- initially bare a-HfO2 with 7.5 HF adsorbed per nm², reaction HF(g) → HF(surface, split or whole), periodic surface cell, 1.20 nm² in area: RPBE//r²SCAN+rVV10 (remark: not checked against measurements; a rebuilt layer, which a real surface needn't reach; one patch of a glass that a learned potential made) avg. reaction energy, zero to current coverage -1.13 eV, incremental reaction energy, averaged from 5.0 per nm² up to this coverage -0.93 eV
- chlorine-covered silicon (001)-2×1 surface with its in-plane lattice parameter changed by −3.0%, reaction GeH4(g) + Cl* → H* + GeH3Cl(g) (exchange with a surface group; the two bonds swap partners) at a surface Si atom, slab model with a 2.22 nm² lateral cell: HSE06-D3(BJ)//r²SCAN+rVV10 (remark: not checked against measurements; includes a rearrangement after desorption) desorption energy of the volatile product -0.14 eV
- acid hydrolysis of the Sn–O bond in the SnO2 cluster model Sn(OH)3-OSn(OH)3 by aqueous H3O⁺, hydrolytic pathway, 1 M etchant, 3 added explicit waters: LC-ωPBE-D3(BJ)/SMD//B3LYP-D4 (remark: this method missed its lab check; includes the metal's uptake of water; the metal may hold too few waters; forms with a further bridge, which can be much lower, were left out) relative Gibbs energy of the pre-reactive complex (25 °C, separated reactants as zero) -74.3 kJ mol⁻¹, ΔG(separated reactants → TS) at 25 °C for Sn–O rupture -25.9 kJ mol⁻¹, ΔG of the product complex vs. separated reactants (25 °C) -60.5 kJ mol⁻¹
- amorphous SiO2 bearing 4.1 OH groups per square nanometer, Hf atom (in C12H33HfN4; bonded to 4 N, and to 2 O of the surface) of reacted Hf(NEtMe)4 (turned into C12H33HfN4 (with H from the slab, on O)), surface coverage 0.69 nm⁻²: PBEsol ΔSCF on r²SCAN+rVV10 geometries (remark: not checked against measurements; one small patch, and a learned potential made the glass; the surface is metastable, as it has a lower form; other products may be lower; less sure for a transition metal in a compound) Hf 4f7/2 BE shift (ref. Hf bound to 4 N in gaseous TEMAH) 0.06 eV
- O vacancy in amorphous Ga–Zn–O with a cation ratio Ga:Zn of 2:1, independent structural model 8 with 168 atoms: HSE06 (relaxed in HSE06) + transition-state theory with r²SCAN prefactors (remark: a learned potential made the glass; not checked against measurements; the highest saddle's energy is only estimated; corrected for the glass's own relaxation) log₁₀ Dq (cm² s⁻¹), q = +2, at 100 °C -21.5, log₁₀ Dq (cm² s⁻¹), q = +2, at 200 °C -17.4, log₁₀ Dq (cm² s⁻¹), q = +2, at 300 °C -14.7, log₁₀ Dq (cm² s⁻¹), q = +2, at 400 °C -12.9
- Cu (Fm-3m, cubic), substitutional-interstitial Mg-N pair (Mg on the Cu site), supercell, N_sites = 108: PBEsol on rescaled r²SCAN geometries (remark: not checked against measurements) maximum binding energy among the configurations examined (attraction positive) 0.339 eV
- amorphous In-Ga-Zn oxide (In:Ga:Zn = 5:1:6), Zn atom (bonded to 5 O; 3.77 Å from the defect) at an O vacancy (charge +2; the missing O was bonded to 1 In and 3 Zn; nearest metals Zn at 1.8 Å, Zn at 2.4 Å, Zn at 2.5 Å, Zn at 2.9 Å and In at 3.2 Å): HSE06 on r²SCAN geometries (remark: such values missed their lab check; a learned potential made the glass; the sign means little, as η is near 1) electric quadrupole interaction constant C_Q(⁶⁷Zn) 8.6 MHz
- ring-closed C(CH(CH3)2)CH2CH2C(CH3)CHCH adsorbed on ruthenium (10-15): optB88-vdW//rev-vdW-DF2 (remark: the same calculation in rev-vdW-DF2 missed its lab check) adsorption energy ΔE_ads (exothermic negative) -3.19 eV, formation energy w.r.t. CH4(g) + H2(g) 5.44 eV